Computed values

DD-PBE0 on HSE06 geometries predicts that the Ca–F complex (Ca_{Ga}–F_{N}) in GaN (gallium nitride) (charge 0, spin 1/2, about C1 symmetry, nucleus: Ga with 3 N at 1.96 Å, with the most spin) (remark: this charge is never the stable one) has a CQ(⁶⁹Ga) of 24.4 MHz and a spin density integrated over the atom's Voronoi cell of 0.401 electrons.